{"formula": "ordered Bi3SbSe5.5S0.5", "case": "two-dimensional (2D) nanosheet", "xc": "r²SCAN", "remark": "doubtful: it includes the strain energy of another functional's geometry", "mixing enthalpy ΔH_mix with respect to Bi3SbSe6 and Bi3SbS6 in the same 2D structure [meV atom⁻¹]": 1.682}